Calculated properties

formula, symmetry, system, method, "near-Fermi-level density of states (DOS, window half-width ≈ 0.4 eV) [states/eV per atom]"
RuIr, P4/mmm, -, PBEsol, 0.906
CoNiSi4, R-3m, "neutral Co-on-Ni antisite, 24-atom cell", LAK, 0.218
CuNiZn2S8, P-1, -, WC, 0.402
rock-salt ScP, Fm-3m, "Si substituting for P, 1 in 16", PBEsol, 0.203
Ga2NP, P3m1, "Cu_{i}⁰ defect, 36 atoms per supercell", PBEsol, 0.082
WMo3, P4/mmm, "neutral H interstitial, 32-atom cell", r²SCAN, 0.554
CaBe2Ge2, P4/nmm, -, r²SCAN, 0.142
LaAl2Ge2, P-3m1, -, LAK, 0.339